Calculations on IrIn3 (space group Pnma, No. 62) with DFT (r2SCAN) (remark: doubtful: it includes the strain energy of another functional's geometry) yield a heat of formation of -0.27 eV per atom. Calculations on Zr2N (space group I4_1/amd, No. 141) with DFT (PBEsol) yield a heat of formation of -1.38 eV per atom. Calculations on V5Co8 (space group R-3m) with DFT (r2SCAN) (remark: doubtful) yield a heat of formation of -0.02 eV per atom. Calculations on Zn2TaN3 (space group Cmc2_1, No. 36) with SCAN+rVV10 (remark: doubtful: it includes the strain energy of another functional's geometry) yield a heat of formation of -0.71 eV per atom. With DFT (PBEsol), we obtain for Ga8Al2N4As3P3 (space group Pm, No. 6) a heat of formation of -0.23 eV per atom. Calculations on NbW3C4 (space group Fmm2) with DFT (r2SCAN) yield a heat of formation of -0.23 eV per atom. Calculations on Ti6In2N (space group P-3m1) with PET-OMat-S (machine-learned potential) yield a heat of formation of -0.59 eV per atom. With rev-vdW-DF2, we obtain for ZnCdSn2S2Cl4 (space group C2/m) a heat of formation of -1.00 eV per atom. With SevenNet-0 (machine-learned potential), we obtain for MnPd4Al5 (space group P4/mmm, No. 123) a heat of formation of -0.79 eV per atom. With DFT (PBEsol), we obtain for Cu8SiGe3 (space group I4mm, No. 107) a heat of formation of 0.01 eV per atom. Calculations on CsK3Li2Sb2 (space group Pm) with DFT (PBEsol) yield a heat of formation of -0.47 eV per atom. With WC, we obtain for MnRu5Ga4 (space group P4/mmm) (remark: doubtful: it includes the strain energy of another functional's geometry) a heat of formation of -0.23 eV per atom. With DFT (r2SCAN), we obtain for Ta2SbO7F (space group Cmmm) a heat of formation of -2.70 eV per atom. Calculations on HfTaMnAu9 (space group I4/mmm) with DFT (r2SCAN) yield a heat of formation of -0.05 eV per atom. With rev-vdW-DF2, we obtain for LaIrIn2 (space group Cmcm, No. 63) (remark: doubtful: it includes the strain energy of another functional's geometry) a heat of formation of -0.51 eV per atom. With DFT (r2SCAN), we obtain for MoFe3Ir12 (space group P4/mmm, No. 123) (remark: not the ground state; doubtful: it includes the strain energy of another functional's geometry) a heat of formation of -0.14 eV per atom. Calculations on CaTa2NbO8 (space group Cm, No. 8) with MACE-MPA-0 (machine-learned potential) yield a heat of formation of -2.97 eV per atom. Calculations on Gd2TaNbO8 (space group P2) with SevenNet-l3i5 (machine-learned potential) yield a heat of formation of -3.15 eV per atom. Calculations on KGaSe2 (space group C2/c, No. 15) with hybrid DFT (HSE06) yield a heat of formation of -1.07 eV per atom. With DFT (PBEsol), we obtain for Fe5Pt3Pd2 (space group P4/mmm, No. 123) a heat of formation of -0.13 eV per atom. With DFT-LDA, we obtain for As4Se3O4 (space group Amm2) (remark: doubtful: it includes the strain energy of another functional's geometry) a heat of formation of -0.58 eV per atom. With MS0, we obtain for UWB4 (space group Cmmm) (remark: doubtful: it includes the strain energy of another functional's geometry) a heat of formation of -0.37 eV per atom. Calculations on InGa4As5 (space group I-4m2) with hybrid DFT (HSE06) yield a heat of formation of -0.43 eV per atom. Calculations on HfAg3 (space group P4/nmm, No. 129) with optB88-vdW (remark: doubtful: it includes the strain energy of another functional's geometry) yield a heat of formation of -0.04 eV per atom. Calculations on Fe3Co3Ga2 (space group Pmmm, No. 47) with hybrid DFT (HSE06) yield a heat of formation of -0.27 eV per atom. With MACE-MPA-0 (machine-learned potential), we obtain for LiMgSc8Ag2Zn4 (space group P2/m) a heat of formation of -0.24 eV per atom. Calculations on Hf2TaAu (space group P4/mmm, No. 123) with SG4 (remark: doubtful: it includes the strain energy of another functional's geometry) yield a heat of formation of -0.25 eV per atom. Calculations on In2Ga2Al3N7 (space group R3m, No. 160) with DFT (r2SCAN) yield a heat of formation of -0.81 eV per atom. Calculations on Ba6Al3GaGe2Si2 (space group P1, No. 1) with DFT (PBEsol) yield a heat of formation of -0.46 eV per atom. With optPBE-vdW, we obtain for AuCrTe2 (space group R-3m, No. 166) (remark: doubtful: it includes the strain energy of another functional's geometry) a heat of formation of -0.07 eV per atom. Calculations on CdHgZn2Se4 (space group Pm, No. 6) with DFT (PBEsol) yield a heat of formation of -0.49 eV per atom. Calculations on MgTi2C (space group R-3m, No. 166) with r2SCAN+D3(BJ) (remark: doubtful: it includes the strain energy of another functional's geometry) yield a heat of formation of -0.58 eV per atom.